DFT results

* La2Pd4PtGe3 (space group P-4m2): r²SCAN width of the hyperbolic region 0.00 eV, average interband ε₂ between 800 and 2500 nm 34
* B5CuO10Tm (space group Ibam, No. 72): r²SCAN K0 140 GPa
* SrCaMgAsP (space group Cmc21): r2SCAN+rVV10 calculated Eg 1.3 eV
* S3Th2 (space group Pnma, No. 62): r²SCAN net spin moment with SOC 0.30 μB per formula unit
* Ac3N2Sb (space group Cmcm, No. 63): r2SCAN+rVV10 me* along c 0.41 m0, me* along b 0.44 m0, effective electron mass in the a direction 0.74 m0
* ZrFe (space group Cmcm): r²SCAN volume per atom 18 A^3/atom
* C14H10Ag2N2O9 (space group C2/c, No. 15): r2SCAN with spin–orbit coupling SOC-induced valence-band spin splitting 0.00 meV, valence-band spin-splitting coefficient α 0.00 eV Å, conduction-band spin splitting 0.00 meV, k-linear conduction-band spin-splitting coefficient 0.00 eV Å
* KV2AsO8 (space group C2/m): r²SCAN electric field gradient (EFG) Vzz at potassium nuclei -2.28 ×10²¹ V/m², ηQ(K) 0.21, unsigned quadrupole coupling constant (QCC) of K 3.32 MHz, maximum potassium nuclear quadrupole resonance (NQR) frequency 1.67 MHz, electric field gradient (EFG) Vzz at vanadium nuclei -2.16 ×10²¹ V/m², ηQ(V) 0.68
* BaCu2Zn (space group R-3m, No. 166): r²SCAN 400–700 nm absorption cross section per volume of a sphere in water in the small-particle limit 31 μm²/μm³, 700–1350 nm absorption cross section per volume of a sphere in water in the small-particle limit 6.1 μm²/μm³
* BaS5Sr4 (space group Immm, No. 71): r2SCAN+rVV10 K0 52 GPa
* C13H16BNO2 (space group C2/c, No. 15): r2SCAN+rVV10 formation enthalpy -0.2 eV/atom
* Ba3HfO9Sc2 (space group P-3m1, No. 164): r²SCAN Curie temperature 250 K, mean-field transition temperature TMF 372 K, asymptotic Curie temperature 372 K, spin wave (SW) bandwidth WSW 484 meV